Relaxed structures from a DFT study of interstitial O near the interface of amorphous HfO2 on monolayer WSe2

They can include metastable forms and reference structures, such as a clean host or a free molecule. Learned potentials proposed many of the starting structures, and made any amorphous part.

A periodic cell (H8Hf50O105Se32W16), relaxed in r2SCAN+rVV10:
211
Lattice="13.1978 0 0 0 11.4296 0 0 0 20.1295" pbc="T T T"
Se 8.579 0.487 1.532
Se 6.915 3.338 1.509
Se 10.247 3.343 1.535
Se 5.234 6.207 1.538
Se 8.569 6.241 1.526
Se 6.939 9.091 1.548
Se 1.955 0.48 1.58
Se 5.253 0.51 1.587
Se 11.878 0.482 1.569
Se 0.31 3.338 1.551
Se 3.594 3.309 1.562
Se 1.964 6.222 1.556
Se 11.877 6.199 1.552
Se 0.309 9.071 1.561
Se 3.592 9.091 1.585
Se 10.239 9.08 1.559
W 1.933 2.388 3.24
W 5.28 2.432 3.228
W 8.584 2.399 3.185
W 11.865 2.379 3.228
W 3.582 5.211 3.201
W 6.917 5.241 3.167
W 0.339 5.267 3.21
W 10.205 5.266 3.191
W 1.934 8.117 3.24
W 5.275 8.141 3.188
W 8.583 8.128 3.211
W 11.871 8.091 3.222
W 6.926 10.98 3.217
W 10.209 10.988 3.229
W 0.329 10.966 3.258
W 3.609 10.965 3.254
Se 5.252 6.184 4.786
Se 8.552 6.205 4.849
Se 1.962 0.493 4.931
Se 5.285 0.514 4.894
Se 8.566 0.517 4.889
Se 11.858 0.494 4.915
Se 3.609 3.339 4.9
Se 0.298 3.364 4.891
Se 6.951 3.367 4.856
Se 10.206 3.364 4.868
Se 1.954 6.2 4.884
Se 11.856 6.19 4.886
Se 3.624 9.046 4.9
Se 0.302 9.056 4.922
Se 6.921 9.071 4.881
Se 10.223 9.067 4.891
H 5.301 7.204 6.986
O 5.494 3.47 7.278
H 8.505 6.934 7.429
H 2.54 5.623 7.518
H 0.268 0.389 7.587
O 3.325 6.188 7.606
O 5.879 6.734 7.595
O 0.856 2.131 7.734
O 0.018 10.88 7.672
O 10.888 2.592 7.895
O 8.43 7.706 8.002
O 2.737 9.466 8.109
O 3.978 1.052 8.242
O 13.084 5.097 8.408
Hf 5.84 1.873 8.47
Hf 4.963 4.972 8.525
O 0.949 7.743 8.517
O 6.06 11.005 8.646
O 7.872 1.624 8.736
Hf 12.635 3.234 8.653
O 11.855 8.639 8.919
Hf 2.343 2.016 9.031
O 3.13 3.9 8.968
Hf 2.876 7.612 9.115
Hf 0.535 9.701 9.134
O 10.664 6.324 9.169
Hf 4.028 10.564 9.174
Hf 6.673 7.809 9.29
O 4.809 8.596 9.291
Hf 9.978 8.179 9.417
Hf 9.937 2.102 9.507
Hf 12.711 6.686 9.589
O 2.071 0.071 9.716
O 5.697 3.495 9.746
O 6.421 5.955 9.833
O 9.775 11.381 9.815
O 8.784 3.829 9.889
O 8.139 9.247 9.86
Hf 7.652 11.306 9.949
O 0.872 3.042 10.209
O 3.977 5.997 10.177
O 11.802 1.415 10.266
O 11.365 3.723 10.379
O 2.192 9.112 10.541
O 5.976 1.27 10.561
O 1.607 6.32 10.571
Hf 9.947 5.191 10.903
O 13.066 10.677 10.923
Hf 7.214 3.06 10.976
Hf 2.519 4.43 10.959
O 8.962 7.048 11
O 3.216 2.242 11.059
O 13.098 8.123 11.174
O 10.503 9.077 11.248
O 4.221 10.751 11.265
O 8.463 1.426 11.355
Hf 11.155 11.187 11.378
O 11.705 6.095 11.474
O 6.359 7.987 11.456
Hf 5.347 6.124 11.717
Hf 1.793 11.15 11.741
Hf 12.727 2.758 11.83
O 7.104 10.495 11.75
O 6.813 4.742 12.123
Hf 1.702 7.819 12.075
Hf 8.46 8.806 12.101
Hf 4.596 1.405 12.253
O 4 4.652 12.331
O 3.794 7.851 12.336
O 1.034 4.356 12.387
O 9.401 4.012 12.5
Hf 5.231 9.409 12.525
O 0.83 1.349 12.649
O 11.291 1.361 12.718
Hf 11.693 7.742 12.677
O 6.447 2.336 12.822
O 9.405 10.704 12.941
O 1.476 9.648 13.074
O 3.084 0.344 13.208
Hf 7.713 0.585 13.196
O 12.001 3.769 13.444
O 5.663 11.379 13.542
O 0.463 7.317 13.647
O 9.754 8.125 13.586
O 11.929 9.648 13.585
O 7.074 8.885 13.694
Hf 7.85 4.116 13.818
O 3.801 2.587 13.94
O 5.276 6.34 13.875
O 8.059 6.154 14.067
O 8.556 2.164 14.21
Hf 10.566 2.526 14.211
Hf 0.187 5.161 14.173
O 11.514 6.255 14.174
Hf 2.027 1.648 14.396
Hf 4.259 4.469 14.417
O 2.626 5.731 14.472
O 4.665 9.088 14.542
Hf 0.433 9.564 14.847
Hf 10.258 10.039 14.823
O 0.908 3.285 14.897
O 6.222 4.068 15.047
Hf 6.674 7.415 14.982
O 7.788 11.166 15.118
O 9.628 4.283 15.231
Hf 9.803 6.465 15.168
Hf 3.443 7.408 15.197
O 10.332 0.68 15.268
O 1.358 11.322 15.335
Hf 5.679 10.699 15.455
O 1.952 8.63 15.8
O 10.247 8.321 15.982
O 12.068 10.303 15.982
O 11.579 2.637 16.071
O 13.171 5.251 16.232
O 5.154 7.004 16.255
O 7.974 6.828 16.406
O 6.112 1.163 16.494
O 2.43 2.057 16.461
O 6.601 9.235 16.515
O 4.21 4.086 16.553
Hf 8.394 0.798 16.808
O 4.088 11.028 16.756
Hf 0.273 3.26 16.89
O 8.141 2.88 16.967
Hf 6.209 3.386 16.971
O 2.906 6.642 17.019
Hf 11.481 0.567 17.068
O 12.793 7.965 17.111
O 9.725 10.582 17.087
O 10.219 5.859 17.174
Hf 2.011 0.134 17.337
Hf 10.119 3.714 17.256
O 0.174 1.182 17.529
Hf 10.882 8.852 17.826
O 10.033 1.664 17.939
Hf 1.623 8.004 17.852
O 6.471 5.106 18.014
Hf 3.253 3.086 18.067
Hf 12.362 6.099 18.053
Hf 4.732 6.418 18.106
O 11.921 4.062 18.213
Hf 5.15 0.479 18.301
Hf 8.194 6.397 18.267
O 1.448 9.963 18.331
O 1.452 3.702 18.411
Hf 7.082 9.369 18.415
O 7.36 11.425 18.357
O 5.276 2.541 18.595
O 8.863 8.352 18.602
O 11.814 10.534 18.68
O 3.181 1.073 18.759
O 6.431 7.455 18.838
H 12.775 10.407 18.823
O 3.637 8.033 18.903
O 9.01 4.546 18.961
O 0.85 6.578 18.995
O 3.629 4.973 19.142
O 11.232 7.374 19.114
H 4.141 8.855 19.12
H 2.699 5.281 19.187
O 5.335 10.112 19.185
H 8.36 3.927 19.32

A periodic cell (H8Hf50O105Se32W16, charge -2), relaxed in r2SCAN+rVV10:
211
Lattice="13.1978 0 0 0 11.4296 0 0 0 20.1295" pbc="T T T"
Se 2.088 0.697 1.646
Se 5.386 0.727 1.635
Se 8.727 0.711 1.582
Se 12.022 0.71 1.616
Se 3.724 3.536 1.635
Se 0.457 3.561 1.616
Se 7.043 3.554 1.577
Se 10.386 3.554 1.588
Se 2.09 6.429 1.626
Se 5.355 6.417 1.592
Se 8.712 6.438 1.563
Se 12.031 6.414 1.611
Se 0.458 9.282 1.617
Se 3.718 9.321 1.639
Se 7.073 9.307 1.585
Se 10.381 9.292 1.596
W 8.717 2.619 3.243
W 7.056 5.472 3.22
W 10.363 5.468 3.24
W 8.716 8.341 3.241
W 5.401 8.354 3.232
W 2.086 2.6 3.307
W 5.403 2.638 3.286
W 12.005 2.611 3.285
W 0.447 5.467 3.289
W 3.722 5.456 3.274
W 2.1 8.334 3.295
W 12.008 8.319 3.275
W 0.447 11.175 3.309
W 3.745 11.194 3.315
W 7.079 11.203 3.259
W 10.364 11.193 3.272
Se 8.719 0.728 4.931
Se 7.083 3.593 4.908
Se 10.343 3.582 4.927
Se 2.086 6.426 4.946
Se 5.4 6.436 4.862
Se 8.701 6.423 4.884
Se 11.985 6.417 4.949
Se 7.062 9.284 4.91
Se 10.352 9.279 4.936
Se 2.092 0.697 4.988
Se 5.44 0.731 4.954
Se 11.992 0.712 4.963
Se 0.439 3.573 4.965
Se 3.735 3.567 4.956
Se 0.447 9.264 4.97
Se 3.776 9.27 4.95
H 5.808 6.298 7.059
O 5.374 3.39 7.353
H 2.704 5.28 7.428
H 8.325 6.803 7.482
H 0.16 0.217 7.584
O 3.461 5.846 7.636
O 0.75 1.948 7.705
O 13.101 10.72 7.733
O 10.822 2.433 7.83
O 6.098 6.044 7.946
O 2.791 9.413 7.902
Hf 5.944 1.643 8.029
O 8.241 7.57 8.062
O 3.931 0.916 8.159
O 12.916 4.933 8.28
O 0.957 7.64 8.332
O 7.969 1.251 8.385
Hf 12.543 3.069 8.598
Hf 2.986 7.579 8.745
Hf 4.843 4.571 8.921
O 11.824 8.494 8.862
O 5.053 8.667 8.888
O 5.963 11.146 8.947
Hf 2.265 1.809 8.958
O 2.942 3.704 8.988
O 10.538 6.254 8.958
Hf 0.553 9.534 9.127
Hf 4.002 10.456 9.148
Hf 9.898 8.122 9.329
Hf 9.776 1.961 9.39
Hf 12.711 6.589 9.393
Hf 6.546 7.435 9.453
O 8.659 3.7 9.638
O 1.987 11.255 9.638
O 5.823 2.616 9.709
O 9.81 11.158 9.738
O 8.039 9.115 9.861
Hf 7.754 11.159 9.866
O 4.369 6.567 9.952
O 0.718 2.863 10.181
O 11.666 1.301 10.267
O 11.224 3.605 10.346
O 6.5 5.361 10.288
O 1.549 6.053 10.259
O 2.388 8.825 10.326
Hf 9.855 5.136 10.57
O 8.877 6.99 10.872
O 13.063 10.577 10.911
O 2.926 1.797 11.016
Hf 7.081 3.473 11.041
O 4.344 4.192 11.019
Hf 2.284 4.284 10.975
O 0.013 7.982 11.001
O 8.296 1.393 11.085
O 10.498 8.954 11.181
O 11.59 6.056 11.276
O 4.221 10.773 11.26
Hf 11.142 11.052 11.335
O 6.303 7.85 11.53
O 7.036 10.488 11.688
Hf 1.749 11.162 11.71
Hf 12.559 2.623 11.786
Hf 4.966 6.065 11.859
Hf 1.878 7.498 11.875
O 8.715 4.339 12.108
Hf 8.423 8.703 12.067
Hf 4.393 1.354 12.271
O 2.979 5.731 12.313
O 6.285 2.021 12.389
O 0.824 4.094 12.411
Hf 11.772 7.639 12.502
O 3.822 8.033 12.452
Hf 5.254 9.416 12.582
O 0.721 1.235 12.674
O 11.243 1.201 12.76
O 6.128 4.527 12.788
O 1.504 9.539 12.936
O 9.367 10.65 12.863
Hf 7.632 0.558 13.069
O 3.014 0.314 13.31
O 11.705 3.716 13.32
O 0.511 6.993 13.375
O 9.797 8.103 13.518
O 11.979 9.553 13.466
O 5.575 11.363 13.571
O 3.664 2.738 13.725
O 7.123 8.918 13.697
O 8.557 2.259 13.83
Hf 7.857 4.257 13.94
Hf 13.176 5.043 14.101
O 11.454 6.234 14.078
O 8.008 6.271 14.101
O 5.145 6.403 14.068
Hf 10.516 2.365 14.253
Hf 1.934 1.698 14.372
Hf 4.473 4.398 14.546
O 4.78 9.043 14.668
Hf 0.529 9.636 14.692
Hf 10.354 9.974 14.693
O 2.821 5.458 14.845
O 0.631 3.155 14.853
Hf 9.785 6.518 15.145
Hf 6.614 7.551 15.089
O 7.664 11.374 15.089
O 9.61 4.272 15.151
O 10.181 0.605 15.306
O 6.385 3.997 15.276
Hf 3.452 7.281 15.262
O 1.379 11.344 15.316
Hf 5.647 10.766 15.51
O 1.823 8.49 15.696
O 12.087 10.374 15.806
O 10.238 8.351 15.951
O 11.5 2.573 16.08
O 13.07 5.212 16.171
O 2.374 2.122 16.407
O 5.164 7.07 16.425
O 7.949 6.863 16.454
O 4.337 3.929 16.575
O 6.673 9.352 16.578
O 6.074 1.16 16.657
O 4.036 11.066 16.793
Hf 8.379 0.72 16.901
O 8.183 2.799 16.939
Hf 0.214 3.244 16.888
Hf 11.448 0.504 17.083
O 10.202 5.822 17.095
O 2.91 6.692 17.128
Hf 6.28 3.39 17.212
Hf 10.1 3.693 17.248
O 12.697 7.949 17.161
O 9.713 10.553 17.193
Hf 1.994 0.171 17.317
O 0.137 1.179 17.511
Hf 1.543 8.005 17.834
Hf 10.823 8.807 17.863
O 10.042 1.629 17.974
Hf 3.229 3.111 18.074
Hf 12.315 6.077 18.06
O 11.891 4.022 18.2
O 6.47 5.154 18.152
O 1.406 9.98 18.244
Hf 8.195 6.434 18.328
Hf 4.714 6.538 18.27
Hf 5.102 0.503 18.399
O 1.432 3.753 18.352
O 7.353 0.034 18.511
Hf 7.072 9.427 18.526
O 8.842 8.382 18.63
O 11.869 10.456 18.615
O 3.115 1.13 18.745
O 5.237 2.559 18.749
H 12.836 10.327 18.732
O 9.032 4.562 18.936
O 6.446 7.514 18.926
O 0.802 6.575 18.972
O 3.551 8.1 19.003
O 3.614 4.987 19.125
O 11.084 7.252 19.085
H 2.688 5.301 19.2
H 4.038 8.935 19.213
O 5.274 10.119 19.19
H 8.514 3.986 19.513

A periodic cell (H8Hf50O105Se32W16, charge -2), relaxed in r2SCAN+rVV10:
211
Lattice="13.1978 0 0 0 11.4296 0 0 0 20.1295" pbc="T T T"
Se 8.675 0.624 1.543
Se 6.991 3.473 1.533
Se 10.336 3.474 1.548
Se 5.301 6.336 1.55
Se 8.663 6.361 1.527
Se 7.02 9.226 1.549
Se 2.027 0.615 1.615
Se 5.333 0.648 1.593
Se 11.967 0.627 1.586
Se 0.4 3.477 1.585
Se 3.665 3.45 1.602
Se 2.034 6.346 1.597
Se 11.978 6.33 1.583
Se 0.398 9.2 1.586
Se 3.66 9.241 1.597
Se 10.328 9.211 1.565
W 8.667 2.536 3.197
W 5.353 2.553 3.245
W 3.67 5.374 3.236
W 7.004 5.393 3.176
W 10.307 5.384 3.208
W 11.953 8.237 3.246
W 5.344 8.271 3.188
W 8.662 8.261 3.208
W 7.02 11.123 3.22
W 10.309 11.11 3.24
W 2.028 2.515 3.276
W 11.948 2.529 3.254
W 0.392 5.381 3.259
W 2.043 8.253 3.259
W 0.392 11.092 3.28
W 3.692 11.115 3.274
Se 8.643 6.341 4.847
Se 5.348 6.351 4.818
Se 8.659 0.648 4.892
Se 11.937 0.63 4.934
Se 5.385 0.652 4.918
Se 0.381 3.488 4.935
Se 3.684 3.482 4.917
Se 7.039 3.511 4.854
Se 10.285 3.496 4.893
Se 2.033 6.344 4.909
Se 11.929 6.332 4.918
Se 0.392 9.182 4.94
Se 3.721 9.191 4.906
Se 7.001 9.203 4.87
Se 10.295 9.198 4.905
Se 2.041 0.613 4.956
H 5.703 6.714 7.049
O 5.482 3.389 7.264
H 2.674 5.316 7.348
H 8.447 6.935 7.362
H 0.32 0.243 7.58
O 3.451 5.839 7.588
O 0.026 10.755 7.711
O 0.923 2.04 7.757
O 10.959 2.417 7.857
O 6.029 6.311 7.864
O 3.144 9.247 7.868
O 8.361 7.651 8.005
Hf 5.977 1.68 8.118
O 4.026 0.949 8.236
O 13.013 4.989 8.272
O 7.997 1.312 8.444
O 1.007 7.707 8.353
Hf 12.671 3.127 8.615
Hf 4.965 4.656 8.722
Hf 2.984 7.508 8.844
O 11.873 8.581 8.863
O 6.048 11.105 8.904
O 10.647 6.306 8.99
Hf 2.384 1.837 9.069
Hf 0.53 9.592 9.19
Hf 4.1 10.4 9.186
O 3.213 3.706 9.286
Hf 9.976 8.166 9.325
O 5.127 8.534 9.311
Hf 9.911 1.981 9.417
Hf 12.771 6.626 9.415
Hf 6.784 7.423 9.499
O 8.776 3.742 9.61
O 2.059 11.251 9.581
O 5.775 2.785 9.739
O 9.877 11.187 9.774
O 8.111 9.136 9.874
Hf 7.826 11.188 9.874
O 6.475 5.351 10.074
O 4.098 6.137 10.084
O 0.81 2.942 10.227
O 11.732 1.306 10.338
O 11.32 3.618 10.326
O 1.479 6.119 10.315
O 2.356 8.884 10.319
Hf 9.959 5.148 10.606
O 8.832 6.966 10.776
O 13.121 10.617 10.934
Hf 7.229 3.488 10.988
O 13.179 8.038 11.037
O 8.318 1.433 11.081
O 2.931 1.692 11.101
Hf 2.34 4.414 11.108
O 10.506 8.937 11.197
O 11.641 6.06 11.329
O 4.213 10.746 11.257
Hf 11.197 11.053 11.412
O 6.395 7.771 11.592
O 7.062 10.499 11.673
Hf 1.88 11.192 11.697
Hf 12.635 2.636 11.835
Hf 4.983 6.176 11.922
Hf 1.845 7.64 11.921
O 8.904 4.273 12.13
Hf 8.443 8.702 12.084
O 4.038 3.829 12.297
O 3.919 8.087 12.291
O 6.338 2.117 12.399
O 2.914 5.954 12.355
Hf 4.365 1.625 12.48
O 0.866 4.156 12.453
O 6.42 4.732 12.485
Hf 5.282 9.49 12.527
Hf 11.766 7.645 12.561
O 0.747 1.237 12.703
O 11.257 1.222 12.786
O 9.368 10.644 12.871
O 1.538 9.567 12.972
Hf 7.624 0.587 13.074
O 3.018 0.291 13.323
O 11.791 3.719 13.371
O 11.938 9.598 13.445
O 0.499 7.157 13.491
O 9.793 8.041 13.496
O 5.58 0.002 13.55
O 7.146 8.936 13.711
O 8.555 2.253 13.853
Hf 7.81 4.237 13.889
O 7.968 6.244 14.118
O 11.495 6.225 14.132
O 5.041 6.321 14.076
Hf 0.075 5.073 14.19
O 3.72 2.386 14.305
Hf 10.523 2.408 14.255
Hf 4.205 4.328 14.44
Hf 1.868 1.54 14.487
O 4.747 9.045 14.598
Hf 0.488 9.546 14.691
Hf 10.301 10.001 14.737
O 2.571 5.432 14.801
O 0.674 3.139 14.896
O 6.187 3.902 15.052
O 9.601 4.276 15.128
Hf 9.766 6.485 15.129
Hf 6.565 7.555 15.059
O 7.644 11.351 15.068
O 10.165 0.627 15.29
Hf 3.367 7.224 15.28
O 1.358 11.23 15.414
Hf 5.582 10.765 15.474
O 1.825 8.479 15.75
O 12.064 10.361 15.801
O 10.232 8.322 15.927
O 11.489 2.56 16.098
O 13.065 5.179 16.236
O 7.909 6.911 16.425
O 5.094 7.127 16.396
O 6.609 9.351 16.539
O 6.044 1.148 16.615
O 2.229 2.08 16.552
O 4.211 3.989 16.58
O 8.118 2.817 16.843
O 3.994 11.072 16.798
Hf 8.324 0.727 16.859
Hf 0.208 3.193 16.934
Hf 6.174 3.362 17.04
Hf 11.395 0.488 17.081
O 10.129 5.81 17.105
O 2.856 6.6 17.116
O 9.679 10.522 17.096
Hf 10.054 3.677 17.243
O 12.678 7.917 17.168
Hf 1.948 0.128 17.425
O 0.068 1.124 17.584
Hf 10.784 8.766 17.844
O 9.962 1.615 17.949
Hf 1.525 7.968 17.861
O 6.44 5.122 18.006
Hf 3.187 3.103 18.111
Hf 12.292 6.041 18.091
O 11.828 4.003 18.224
Hf 4.698 6.461 18.214
Hf 8.161 6.403 18.278
O 1.371 9.924 18.337
Hf 5.087 0.489 18.382
O 1.383 3.747 18.423
Hf 7.02 9.389 18.481
O 7.323 11.428 18.465
O 8.803 8.36 18.603
O 11.777 10.428 18.619
O 5.223 2.56 18.662
O 3.117 1.097 18.807
H 12.736 10.307 18.782
O 8.955 4.516 18.916
O 6.408 7.462 18.89
O 3.541 8.044 18.949
O 0.769 6.555 19.005
O 11.049 7.23 19.084
O 3.59 4.97 19.16
H 2.666 5.288 19.247
H 4.026 8.877 19.17
O 5.244 10.092 19.166
H 8.382 3.933 19.43

A periodic cell (H8Hf50O105Se32W16), relaxed in r2SCAN+rVV10:
211
Lattice="13.1978 0 0 0 11.4296 0 0 0 20.1295" pbc="T T T"
Se 8.633 0.646 1.549
Se 6.944 3.5 1.532
Se 10.297 3.497 1.546
Se 8.617 6.392 1.527
Se 1.986 0.638 1.632
Se 5.285 0.671 1.609
Se 11.928 0.652 1.599
Se 0.359 3.501 1.589
Se 3.617 3.473 1.614
Se 1.99 6.375 1.605
Se 5.255 6.366 1.563
Se 11.929 6.366 1.566
Se 0.358 9.227 1.6
Se 10.284 9.237 1.573
Se 3.613 9.265 1.621
Se 6.974 9.252 1.569
W 8.624 2.562 3.193
W 3.627 5.397 3.245
W 6.96 5.419 3.178
W 10.265 5.413 3.2
W 5.296 8.296 3.212
W 8.62 8.287 3.217
W 10.266 11.136 3.247
W 6.98 11.152 3.232
W 1.982 2.542 3.288
W 5.308 2.581 3.252
W 11.904 2.557 3.257
W 0.34 5.409 3.254
W 1.998 8.277 3.279
W 11.907 8.261 3.251
W 0.349 11.118 3.295
W 3.648 11.139 3.297
Se 7.004 3.537 4.849
Se 5.311 6.371 4.833
Se 8.603 6.363 4.848
Se 5.348 0.686 4.934
Se 8.62 0.68 4.896
Se 11.89 0.66 4.939
Se 0.328 3.521 4.938
Se 3.638 3.507 4.925
Se 10.236 3.529 4.882
Se 1.982 6.357 4.915
Se 11.88 6.356 4.915
Se 0.341 9.204 4.949
Se 3.673 9.213 4.938
Se 6.962 9.231 4.881
Se 10.252 9.224 4.912
Se 1.996 0.642 4.969
H 5.809 6.712 7.049
O 5.451 3.452 7.237
H 2.801 5.707 7.225
H 8.496 7.061 7.319
H 0.403 0.387 7.509
O 0.96 2.076 7.724
O 10.95 2.57 7.713
O 3.539 6.127 7.689
O 0.172 10.884 7.671
O 6.134 6.341 7.884
O 8.405 7.754 7.988
Hf 5.945 1.743 8.068
O 2.806 9.403 8.225
O 4.015 0.977 8.272
O 7.958 1.373 8.401
O 13.079 5.065 8.426
Hf 12.689 3.174 8.51
O 1.05 7.691 8.522
Hf 5.006 4.724 8.704
O 11.963 8.671 8.895
O 6.029 11.154 8.921
O 10.683 6.443 9.005
Hf 2.383 1.9 9.085
O 3.172 3.812 9.061
Hf 2.992 7.518 9.133
Hf 0.676 9.676 9.075
Hf 9.893 2.06 9.233
Hf 10.028 8.314 9.295
O 4.995 8.523 9.349
Hf 4.075 10.505 9.295
Hf 12.745 6.706 9.53
Hf 6.84 7.505 9.478
O 8.75 3.772 9.561
O 9.861 11.235 9.624
O 5.817 2.922 9.68
O 8.116 9.226 9.843
O 2.12 11.422 9.85
Hf 7.8 11.247 9.86
O 11.772 1.395 10.08
O 0.83 2.994 10.161
O 11.268 3.707 10.214
O 6.508 5.51 10.173
O 4.077 5.999 10.217
O 1.659 6.25 10.525
Hf 9.87 5.244 10.553
O 8.8 7.067 10.71
O 2.224 9.049 10.668
O 13.017 10.575 10.88
O 8.383 1.464 11.043
Hf 7.305 3.316 11.008
Hf 2.407 4.362 10.961
O 3.222 2.235 11.089
O 13.136 7.983 11.21
O 10.505 9.019 11.203
Hf 11.154 11.2 11.225
O 4.339 10.764 11.336
O 11.537 6.051 11.383
Hf 12.521 2.851 11.644
O 6.415 7.853 11.585
O 7.083 10.51 11.686
Hf 5.245 6.069 11.895
Hf 1.626 10.842 11.881
O 8.856 4.345 12.09
Hf 1.748 7.652 12.142
Hf 8.473 8.785 12.064
O 0.842 1.449 12.338
O 6.283 1.893 12.281
O 0.862 4.301 12.314
Hf 4.357 1.294 12.391
O 3.754 4.707 12.399
O 3.857 7.782 12.416
O 11.193 1.413 12.504
O 6.337 4.43 12.507
Hf 5.295 9.372 12.594
Hf 11.72 7.626 12.664
O 9.393 10.678 12.871
Hf 7.636 0.519 13.137
O 1.446 9.35 13.239
O 2.912 0.17 13.284
O 0.337 0.47 13.324
O 11.791 3.751 13.329
O 9.758 8.057 13.507
O 0.459 7.013 13.586
O 5.582 11.295 13.622
O 7.181 8.957 13.714
O 8.593 2.241 13.781
O 11.987 9.415 13.763
Hf 7.852 4.209 13.921
O 3.676 2.443 13.987
Hf 0.068 5.015 14.127
O 7.988 6.21 14.098
O 5.243 6.289 14.074
Hf 10.573 2.39 14.193
O 11.457 6.185 14.172
Hf 4.264 4.321 14.418
Hf 1.85 1.438 14.528
O 2.673 5.574 14.6
O 4.824 8.981 14.617
O 0.689 3.053 14.812
Hf 10.294 9.959 14.761
O 7.677 0.007 15.125
O 10.546 0.562 15.069
O 6.235 3.836 15.056
O 9.609 4.244 15.135
Hf 6.643 7.535 15.071
Hf 9.761 6.468 15.163
Hf 0.386 9.291 15.16
Hf 3.529 7.255 15.281
Hf 5.607 10.742 15.566
O 1.293 11.128 15.565
O 2.188 8.601 15.842
O 10.198 8.292 15.974
O 11.493 2.596 16.086
O 13.178 5.124 16.145
O 11.963 10.157 16.177
O 7.948 6.867 16.443
O 5.221 7.115 16.433
O 2.284 2.026 16.5
O 4.214 3.965 16.531
O 6.662 9.378 16.614
O 6.046 1.129 16.687
O 13.095 7.856 16.715
O 4.013 11.063 16.843
O 8.11 2.853 16.88
Hf 0.234 3.189 16.901
Hf 11.405 0.561 17.033
Hf 8.24 0.766 17.004
O 9.579 10.636 16.961
Hf 6.176 3.365 17.059
O 10.175 5.816 17.112
O 2.984 6.511 17.095
Hf 10.089 3.707 17.244
Hf 1.919 0.093 17.487
O 0.063 1.149 17.602
Hf 12.401 6.131 17.85
Hf 10.686 8.963 17.828
O 9.951 1.639 17.922
Hf 1.733 7.946 17.862
O 6.472 5.112 18.029
Hf 3.202 3.09 18.092
O 11.898 4.095 18.144
Hf 4.75 6.415 18.233
Hf 8.17 6.404 18.31
O 1.406 3.727 18.382
O 1.41 9.878 18.376
Hf 5.054 0.492 18.457
O 7.299 0.02 18.6
O 8.837 8.399 18.618
Hf 7.004 9.392 18.578
O 5.219 2.573 18.672
O 3.111 1.116 18.837
O 11.534 10.636 18.755
O 9.002 4.55 18.93
O 0.801 6.561 18.892
O 6.461 7.45 18.931
O 11.334 7.474 18.861
O 3.635 8.007 18.975
H 12.431 10.535 19.109
O 3.623 4.928 19.164
H 4.116 8.852 19.194
O 5.211 10.068 19.196
H 2.704 5.255 19.258
H 8.457 3.966 19.474
